DFT results

With HSE06 on r2SCAN geometries, we obtain for an In atom (bonded to 4 O and 1 H; to 4 O without the defect; 1.87 Å from the defect) at an O vacancy holding one H (charge -1; as H on metal; the missing O was bonded to 2 In and 1 Zn; nearest metals In at 1.7 Å, Zn at 1.8 Å, In at 2.6 Å, Zn at 2.8 Å and In at 3.0 Å) in amorphous In-Zn oxide (In:Zn = 1:5) (remark: such values missed their lab check, which had only other elements; a learned potential made the glass; it may ionize in a larger cell; metals trap two of the electrons, and in HSE06 such forms are almost never as stable as charge +1) a C_Q(¹¹⁵In) of 193 MHz.
With r²SCAN, we obtain for the F_i-Mg_Ga complex in wurtzite gallium nitride (space group P63mc) (charge 0, Cs symmetry, local vibrational mode: the 5th highest of 6, in a phonon gap) (remark: its lab check passed, but had no case like this) a ²⁴Mg → ²⁶Mg isotope shift of the harmonic frequency (defect Mg atom substituted) of -5.6 cm-1.
Calculations on Ni_i in rutile tin dioxide (1 × 10^20 defects per cm^3, each with charge +2 and 2 unpaired electrons, no scattering by free carriers, mean over crystal directions) with r2SCAN + T-matrix and Boltzmann transport (remark: this method missed its lab check on dopants that give free carriers; the defect's scattering is probably a little low; leaves out scattering by the defect's spin or reorientation) yield a phonon thermal conductivity at 300 K including only the defect's force-constant perturbation and not its mass of 34.1 W m-1 K-1.
Calculations on interstitial H near the interface of amorphous Al2O3 on monolayer MoS2 (0.4 Å into the monolayer MoS2 from interface 2, bonded to 1 O at charge +1, bonded to 1 Al at charge -1) with TASK (remark: one site in one model; shallow levels aren't counted; its depth differs with its charge) yield a stable defect charge at E_F = E_V of 1L-MoS2 of 1 e and a lowest-energy charge state when the Fermi level is at the conduction band edge of the MoS2 monolayer of -1 e.
Calculations on the band of the symmetric C-H stretch of CH3 bonded to C (2 modes per cell) at the reacting site after the step O-SiMe3* + AlMe2(OiPr) → O-AlMe(OiPr)* + SiMe4 (earlier: SiMe3(NMe2) binds at O-H and loses NMe2 as HNMe2) on α-cristobalite SiO2(101) with 4.9 single silanols per nm² (1.6 nm² cell) with GGA-PBEsol (remark: not checked against measurements; the product may have lower forms) yield an infrared intensity I_⊥ (per cell, field perpendicular to the surface plane) of 5.0 km/mol.
With RPBE//rev-vdW-DF2, we obtain for the reaction TiBr2* + H* → TiBr* + HBr* on Si/Ti-terminated C54-TiSi2(131) (axes a < b < c) (remark: this method puts whole depositions too far uphill) a reaction energy at infinite separation of the adsorbed species of 2.28 eV.
With PBEsol on HSE06 geometries, we obtain for the F_i-Cl_O complex in baddeleyite (zirconia) (charge -1, spin 1/2, on the O site with 3 Zr at a mean 2.09 Å, about C1 symmetry, nucleus: Zr with 7 O at 2.04 to 2.35 Å and 1 Cl at 3.26 Å, 4.01 Å from the atom with the most spin) (remark: hardly checked against measurements for such a metal; the orbital term is left out, and may be large; the isotropic part lacks core polarization) a ⁹¹Zr anisotropic hyperfine coupling constant b (A∥ = a + 2b) of 1.36 MHz.
With ωB97M-V/SMD//B3LYP-D4, we obtain for the aqueous cleavage of the Si-O bond of Si(OSi(OH)3)2F-OSi(OH)3 (a cluster model of SiO2) by OH⁻ (microsolvated by 3 extra waters, 1 mol/L etchant, associative route) (remark: this method missed its lab check; in ωB97M-V/SMD it lies below a neighboring minimum, so is no barrier from that side) a ΔG of TS2 vs. separated reactants (H transfer, 25 °C) of -0.2 kJ mol⁻¹.
With r²SCAN, we obtain for the recoil ejection of H from the surface of Si(111) with one H on every top Si atom and 6.9 per nm² of further H added (primary knock-on atom H in the topmost position, 1 H–Si bond to the slab, directed along the normal toward vacuum, 1.15 nm² cell, 0 K) (remark: this method missed its lab check on differences between elements' cohesive energies) an unrelaxed removal energy of neutral H (all atoms fixed) of 3.82 eV.
Calculations on the band of the twist of NH2 bonded to Hf and Si (mixed with the wag of NH2 bonded to Hf and Si; 2 modes per cell) at the reacting site before the step N-H* + N-HfCl3* → (N)2HfCl2* + HCl (earlier: HfCl4 binds at N-H and loses Cl as HCl) on β-Si3N4(0001) with 6.0 NH2 and 6.0 NH per nm² (1.5 nm² cell) with r2SCAN+rVV10 yield a relative weight of the specified vibration in the band of 67 %.
Calculations on Al diffusion via vacancies in titanium monosilicide (space group Pnma) (Si-site substitution plus Si vacancy, b < c < a cell convention) with RPBE on r2SCAN geometries (remark: not checked against measurements) yield a vacancy–solute binding energy, positive for attraction of -0.02 eV.
With r2SCAN+rVV10//rev-vdW-DF2, we obtain for the reaction chd* → cyclo[CH2CHCHCHCHCH]* + H* on Ir(111) precovered with 1.9 (EtCp) per nm² (1.61 nm² cell, chd: 1,3-cyclohexadiene) (remark: the same calculation in rev-vdW-DF2 missed its lab check on clean surfaces' barriers) a forward barrier E_a,fwd, referenced to the adsorbed reactant of 0.47 eV.
With PBEsol ΔSCF on r2SCAN+rVV10 geometries, we obtain for a surface Ta atom (bonded to 5 O, and to O of the adsorbate; 1.9 Å below the adsorbate-free surface's top heavy atom) beside intact adsorbed MoO2Cl2 on amorphous Ta2O5 bearing 4.7 OH groups per square nanometer (adsorption density 0.79 nm⁻²) (remark: its lab check passed, but had no case like this; one small patch, and a learned potential made the glass; the surface is metastable, as it has a lower form; less sure for a transition metal in a compound) a Ta 4f7/2 binding energy shift relative to the substrate peak of -0.02 eV.
With r²SCAN, we obtain for vacancy-compensated In-doped Pca2₁ ZrO2, In on 6.25% of cation sites and vacancies on 1.56% of O sites (ε_xx = ε_yy = +2% referred to the polar phase's (001) plane, this phase's own lowest-energy orientation, one SQS realization, Zr30In2O63) (remark: not checked against measurements) a shortest axis of the pseudocubic unit cell of 5.024 Å, an intermediate pseudocubic lattice parameter of 5.182 Å and a largest pseudocubic lattice parameter of 5.391 Å.
With r2SCAN+rVV10 on rescaled PBEsol geometries, we obtain for the [011]-oriented step edge on the (100) face of cobalt (space group Fm-3m) (no reconstruction, monolayer-high, from the (11 -1 1) vicinal surface with 13.5 Å wide terraces) (remark: such dipoles came out smaller than the few measured ones) a step-induced dipole moment μ per edge repeat (μ > 0 lowers the work function) of 0.014 D.
With r2SCAN on HSE06 geometries, we obtain for Zn on Ga's site next to a vacancy of As in zinc-blende GaAs (space group F-43m) (charge -1, spin 1/2, about Cs symmetry, nucleus: Ga with 3 As at 2.49 Å, with the most spin) (remark: this charge is never the stable one; the isotropic part lacks core polarization; in a test radical the isotropic part was over 25% off the all-electron value) an isotropic hyperfine parameter a(⁶⁹Ga) of 2103 MHz and an axial hyperfine coupling constant b of ⁶⁹Ga (with A∥ = a + 2b) of 69.4 MHz.